First-principles data

At the r2SCAN+rVV10 level, Ca2Bi2Te5 (space group P-3m1) shows a volume of 35.2 Å³/atom. According to PBEsol, HfZrTiN$_3$ (space group P$\bar{3}$m1) (P$\bar{3}$m1 ordering, 0% unlike pairs) has a volume of 10.8 Å³/atom. According to LDA, GaAlAsSb (space group P3m1) (+2.4% [1$\bar{1}$00] uniaxial strain) has a volume of 25.6 Å³/atom. According to PBE, TaNb2CN2 (space group Cm) has a volume of 11.1 Å³/atom. According to WC, HfZr$_3$O$_8$ (space group P$\bar{4}$m2) has a volume of 11.0 Å³/atom. According to r²SCAN, Au$_2$CuSn$_3$ (space group C2/m) (ε$_{biax}$ = -3.6% in the (100) plane) has a volume of 20.8 Å³/atom. According to PBEsol, YScAlN$_3$ (space group Amm2) has a volume of 11.7 Å³/atom. According to rev-vdW-DF2, Ge$_2$Ga$_2$Se$_5$ (space group P$\bar{3}$m1) has a volume of 22.2 Å³/atom.